DFT results

Crystal	Case	Functional	Remark	G(reactant complex) − G(separated reactants) at 25 °C [kJ mol⁻¹]	Gibbs free energy of the first transition state (Si-O bond formation and 2 H transfers) relative to the separated reactants at 25 °C [kJ mol⁻¹]	Free-energy difference at 25 °C (first intermediate, an adduct, minus separated reactants) [kJ mol⁻¹]	G(TS2) − ΣG(isolated reactants) for the Si–O bond-forming step at 25 °C [kJ mol⁻¹]	ΔG of the second intermediate vs. separated reactants (adduct, 25 °C) [kJ mol⁻¹]	Gibbs free energy of TS3 (Si-O bond cleavage and H transfer) relative to the separated reactants at 25 °C [kJ mol⁻¹]
aqueous Si-O scission with NH$_{2}$O⁻ as the etching species (Si(OSiH$_{3}$)$_{2}$(OH)-OSiH$_{3}$ cluster for SiO$_{2}$)	plus 3 explicit H2O, etchant conc. 1 M, proceeding associatively	ωB97M-V/C-PCM//B3LYP-D4	this method missed its lab check	-32.0	27.5	-21.0	38.7	21.0	26.8